| crystal | system | theory | remark | energy barrier for the surface reaction from the adsorbed initial state [eV] |
|---|---|---|---|---|
| H2O* → OH* + H* on Ru(0001) precovered with 11.8 O/nm² | A = 1.02 nm² | r²SCAN+rVV10//rev-vdW-DF2 | the same calculation in rev-vdW-DF2 missed its lab check on clean surfaces' barriers; the layer rearranges into a higher form than its reference, and a lower one may exist | 1.21 |